First-principles data

BaCoSiO6 in #149
functional: SevenNet-l3i5 (machine-learned potential)
remark: not the ground state
lowest Γ-point phonon frequency excluding acoustic modes (imaginary reported as negative): 83.68 cm-1

BaAl5 in #191
functional: HSE06
lowest Γ-point phonon frequency excluding acoustic modes (imaginary reported as negative): 64.97 cm-1